Computed values

| Crystal | Case | Functional | Valence band maximum below the vacuum level [eV] |
|---|---|---|---|
| skippenite (Bi₂Se₂Te) | sheet, 1 layer | LDA | 5.98 |